DFT results

hexagonal GeO2, hydrogen at an interstitial site paired with a germanium vacancy, charge 0, C1 symmetry, atom: the defect's H, with 1 O as neighbours | r2SCAN | largest principal self-force constant with all other atoms frozen 46.8 eV/Å² | self-force constant along the middle principal axis with the rest of the lattice frozen 2.74 eV/Å² | smallest eigenvalue of the on-site force-constant matrix with all other atoms held fixed 0.98 eV/Å² | harmonic ZPE(H) − ZPE(D) 86 meV
a-InZnO (In:Zn = 1:3), Zn atom (neighbours O at 1.88, 1.90 and 1.93 Å; nearest metal Zn at 2.95 Å; 2.45 Å from the defect) at an O vacancy (charge +2; the missing O was bonded to 4 Zn; nearest metals Zn at 1.9 Å, Zn at 2.1 Å, Zn at 2.4 Å, Zn at 2.9 Å and Zn at 2.9 Å) | LAK ΔSCF on r²SCAN geometries (remark: not checked against measurements; a learned potential made the glass; without the cell's charged background, about 0.2 eV higher per unit of positive charge) | Zn 2p core-level binding energy shift relative to the Zn average in the defect-free film 0.62 eV